Computed values

compound  space group  method  unscreened Drude ħω_p [eV]  lowest principal unscreened plasma frequency [eV]  energy of the lowest plasmon mode [eV]  plasmonic quality factor −ε1/ε2 at 633 nm  fraction of incident sunlight absorbed by an opaque specimen [%]  visible light transmittance of a 10 nm film [%]
Ag3GaAl3 intermetallic  No. 176  r²SCAN  5.82  4.97  12.28  1.1  19  14